Simulation summary

Ag4PdCu3 (C2/m)
functional: SevenNet-0 (machine-learned potential)
Hill shear modulus: 24.87 GPa
Young's modulus (Voigt–Reuss–Hill average): 69.10 GPa
Hill-averaged Poisson ratio: 0.389
isotropic aggregate V_P: 3.756 km s⁻¹
polycrystalline transverse sound velocity: 1.599 km s⁻¹
Debye temperature Θ_D from the average sound velocity: 215.6 K

PS₃F (Pc, monoclinic), +1.2% isotropic strain within the (100) plane
functional: DFT (r2SCAN)
calculated band gap: 2.5 eV

RhAgIr₆ (P4/mmm, tetragonal)
functional: HSE12s
elastic constant C33: 491.7 GPa
elastic constant C44: 181.6 GPa
Hill-averaged Poisson ratio: 0.296
isotropic aggregate V_P: 5.204 km s⁻¹
polycrystalline transverse sound velocity: 2.803 km s⁻¹
Debye temperature Θ_D from the average sound velocity: 385.2 K

AgAu₃Pb (C2/c, monoclinic)
functional: BEEF-vdW
remark: doubtful: it relaxed to a cell whose proportions differ from the given one's by over 8%
DOS near E_F (about ±0.2 eV): 0.279 states/eV per atom